First-principles data

| crystal | system | functional | remark | ΔG⦵ at 25 °C [kJ mol⁻¹] |
|---|---|---|---|---|
| aqueous conversion of [Sn(NO3)(H2O)3]⁺ (roughly square pyramidal, singlet, ligand bound by 2 O) to [Sn(NO3)(H2O)2]⁺ (pyramidal, with the ion at the apex, singlet, ligand bound by 2 O) | balanced by liquid water; ligand, in any protonation state: nitrate | r2SCAN-D4/SMD//B3LYP-D4 with no outer waters | not checked against measurements | 7.2 |
| the aqueous conversion of [Hg(C3H3O4)(OH)(H2O)2] (distorted seesaw, singlet, ligand bound by 1 carboxyl O, protonated at carboxyl O) to [Hg(C3H3O4)(OH)(H2O)] (T-shaped, singlet, ligand bound by 1 carboxyl O, protonated at carboxyl O) | balanced by liquid water; ligand, in any protonation state: malonate | r2SCAN-D4/SMD//B3LYP-D4 with no outer waters | not checked against measurements | -5.8 |
| aqueous conversion of [Hf(C2H5NO2)(OH)4(H2O)] (octahedral, singlet, ligand bound by 1 carboxyl O, protonated at amine N) to [Hf(C2H4NO2)(OH)3(H2O)] (octahedral, singlet, ligand bound by 1 amine N and 1 carboxyl O) | balanced by liquid water; ligand, in any protonation state: glycinate | ωB97M-V/SMD//B3LYP-D4 with 12 explicit outer waters and a learned potential's vibrations | not checked against measurements; unsure by about 10 kJ/mol | 6.0 |
| aqueous conversion of [Zr(C2H5O7P2)(OH)(H2O)4] (dodecahedral, singlet, ligand bound by 3 phosphoryl O, protonated at alcohol O and phosphoryl O) to [Zr(C2H5O7P2)(OH)(H2O)3] (pentagonal bipyramidal, singlet, ligand bound by 3 phosphoryl O, protonated at alcohol O and phosphoryl O) | balanced by liquid water; ligand, in any protonation state: 1-hydroxyethane-1,1-diphosphonate | PBE0-D3(BJ)/SMD//B3LYP-D4 with no outer waters | not checked against measurements | -8.7 |
| aqueous conversion of [Bi(OH)2(H2O)4]⁺ (octahedral, singlet) to [Bi(OH)2(H2O)3]⁺ (square pyramidal, singlet) | stoichiometry completed with H₂O(l) | ωB97M-V/SMD//B3LYP-D4 with 12 explicit outer waters and a learned potential's vibrations | not checked against measurements; unsure by about 10 kJ/mol | 4.0 |
| aqueous conversion of [Co(C2H7NO)(H2O)4]²⁺ (octahedral, quartet, ligand bound by 1 alcohol OH and 1 amine N, protonated at coordinated alcohol O) to [Co(C2H7NO)(H2O)5]²⁺ (octahedral, quartet, ligand bound by 1 amine N, protonated at alcohol O) | balanced by liquid water; ligand, in any protonation state: ethanolamine | ωB97M-V/SMD//B3LYP-D4 with no outer waters | not checked against measurements | 21.8 |
| aqueous conversion of [Cu(C2H3N3)(OH)] (linear, singlet, ligand bound by 1 ring N, protonated at ring N) to [Cu(C2H2N3)(H2O)] (linear, singlet, ligand bound by 1 ring N) | balanced by liquid water; ligand, in any protonation state: 1,2,4-triazole | LC-ωPBE-D3(BJ)/SMD//B3LYP-D4 with no outer waters | not checked against measurements | 5.5 |
| the aqueous conversion of [Cu(C3H3O4)(H2O)4]⁺ (square pyramidal, doublet, ligand bound by 1 carboxyl O, protonated at carboxyl O) to [Cu(C3H3O4)(H2O)5]⁺ (octahedral, doublet, ligand bound by 1 carboxyl O, protonated at carboxyl O) | balanced by liquid water; ligand, in any protonation state: malonate | LC-ωPBE-D3(BJ)/SMD//B3LYP-D4 with no outer waters | not checked against measurements | 10.0 |
| aqueous conversion of [B(H3SiO4)(OH)3]⁻ (tetrahedral, singlet, ligand bound by 1 O, protonated at O ×3) to [B(H2SiO4)(OH)2]⁻ (trigonal planar, singlet, ligand bound by 1 O, protonated at O ×2) | balanced by liquid water; ligand, in any protonation state: silicate | r2SCAN-D4/SMD//B3LYP-D4 with no outer waters | not checked against measurements | 2.7 |
| the aqueous conversion of [MoF3(OH)2(H2O)]⁻ (distorted octahedral, triplet) to [MoOF3(H2O)2]⁻ (octahedral, singlet) | balanced by liquid water | LC-ωPBE-D3(BJ)/SMD//B3LYP-D4 with no outer waters | not checked against measurements | 64.0 |
| aqueous conversion of [Ru(HO2)2(OH)2(H2O)2] (octahedral, triplet, ligand bound by 2 O, protonated at O ×2) to [Ru(HO2)2(OH)2(H2O)2] (octahedral, singlet, ligand bound by 2 O, protonated at O ×2) | ligand, in any protonation state: peroxide | PBE0-D3(BJ)/SMD//B3LYP-D4 with no outer waters | not checked against measurements | 10.1 |
| aqueous conversion of [VO2(C4H4O6)(H2O)]⁻ (distorted trigonal bipyramidal, singlet, ligand bound by 1 alcohol O and 1 carboxyl O, protonated at alcohol O and carboxyl O) to [VO(C4H4O6)(OH)2]⁻ (trigonal bipyramidal, singlet, ligand bound by 1 alcohol O and 1 carboxyl O, protonated at alcohol O and carboxyl O) | balanced by liquid water; ligand, in any protonation state: L-tartrate | LC-ωPBE-D3(BJ)/SMD//B3LYP-D4 with no outer waters | not checked against measurements | 6.5 |
| aqueous conversion of [LaCl(OH)(H2O)7]⁺ (capped square antiprismatic, singlet) to [LaCl(OH)(H2O)5]⁺ (pentagonal bipyramidal, singlet) | stoichiometry completed with H₂O(l) | PBE0-D3(BJ)/SMD//B3LYP-D4 with no outer waters | not checked against measurements | -14.4 |
| aqueous conversion of [Cr(C2H4O7P2)(H2O)4]⁻ (octahedral, quartet, ligand bound by 2 phosphoryl O, protonated at alcohol O) to [Cr(C2H5O7P2)(OH)(H2O)3]⁻ (octahedral, quartet, ligand bound by 2 phosphoryl O, protonated at alcohol O and phosphoryl O) | balanced by liquid water; ligand, in any protonation state: 1-hydroxyethane-1,1-diphosphonate | LC-ωPBE-D3(BJ)/SMD//B3LYP-D4 with no outer waters | not checked against measurements | -6.3 |
| the aqueous conversion of [In(C2H2O2S)(H2O)4]⁺ (distorted octahedral, singlet, ligand bound by 1 carboxyl O and 1 thiol S) to [In(C2H2O2S)(H2O)5]⁺ (pentagonal bipyramidal, singlet, ligand bound by 1 carboxyl O and 1 thiol S) | balanced by liquid water; ligand, in any protonation state: thioglycolate | r2SCAN-D4/SMD//B3LYP-D4 with no outer waters | not checked against measurements | 18.9 |
| aqueous conversion of [PbF(H2O)3]⁺ (distorted seesaw, singlet) to [PbF(H2O)2]⁺ (trigonal pyramidal, singlet) | stoichiometry completed with H₂O(l) | r2SCAN-D4/SMD//B3LYP-D4 with no outer waters | not checked against measurements | 3.3 |